DFT results

HSE06+SOC predicts that mobile holes (h⁺) in Pd3Ca2O8 (space group R-3m) (remark: The holes are so heavy that they may hop rather than move in bands, which the calculation assumes) has a thermoelectric power at 600 K and a carrier density of 1e+18 cm⁻³ of 854 μV K⁻¹, a thermoelectric power at 600 K and a carrier density of 1e+19 cm⁻³ of 656 μV K⁻¹, a thermoelectric power at 600 K and a carrier density of 1e+20 cm⁻³ of 458 μV K⁻¹ and a thermoelectric power at 600 K and a carrier density of 1e+21 cm⁻³ of 259 μV K⁻¹.

HSE06+SOC gives mobile holes (h⁺) in RbBrO3 (space group R3m) a thermoelectric power at 600 K and a carrier density of 1e+18 cm⁻³ of 686 μV K⁻¹, a thermoelectric power at 600 K and a carrier density of 1e+19 cm⁻³ of 488 μV K⁻¹, a thermoelectric power at 600 K and a carrier density of 1e+20 cm⁻³ of 294 μV K⁻¹ and a thermoelectric power at 600 K and a carrier density of 1e+21 cm⁻³ of 127 μV K⁻¹.

HSE06+SOC gives mobile holes (h⁺) in AuCu2SbS4 (space group I-42m) a thermoelectric power at 600 K and a carrier density of 1e+18 cm⁻³ of 59 μV K⁻¹, a thermoelectric power at 600 K and a carrier density of 1e+19 cm⁻³ of 412 μV K⁻¹, a thermoelectric power at 600 K and a carrier density of 1e+20 cm⁻³ of 252 μV K⁻¹ and a thermoelectric power at 600 K and a carrier density of 1e+21 cm⁻³ of 109 μV K⁻¹.

HSE06+SOC predicts that holes in BaZnP2O7 (space group P-1) (remark: The holes are so heavy that they may hop rather than move in bands, which the calculation assumes) has a thermoelectric power at 600 K and a carrier density of 1e+18 cm⁻³ of 775 μV K⁻¹, a thermoelectric power at 600 K and a carrier density of 1e+19 cm⁻³ of 576 μV K⁻¹, a thermoelectric power at 600 K and a carrier density of 1e+20 cm⁻³ of 378 μV K⁻¹ and a thermoelectric power at 600 K and a carrier density of 1e+21 cm⁻³ of 184 μV K⁻¹.